Calculated properties

HISS gives tetragonal intermetallic Mn₂AlIn (space group P4/mmm, No. 123) a calculated band gap of 0.00 eV.
optPBE-vdW predicts that W3Mo3Pt2 (space group P-4m2) (+2.4% biaxial strain in the (001) plane) has a volume of 16.1 Å³/atom.
r²SCAN+rVV10+SOC predicts that trigonal intermetallic La₂Au₆Al (space group P3̄m1, No. 164) (-0.8% axial strain in the [0001] direction) has a density of states within about 0.2 eV of the Fermi level of 0.410 states/eV per atom.
r2SCAN gives monoclinic I₄InO₁₂Rb (space group C2, No. 5) ((001) in-plane biaxial strain of -0.5%) (remark: doubtful) a hole mass (harmonic mean over directions) of 3.034 m_e.